First-principles data

compound	symmetry	functional	lowest optical-branch frequency at the BZ center (negative for an imaginary mode) [cm^-1]
tetragonal Ga2Al2AsSb3	P-4m2	PBEsol	51.87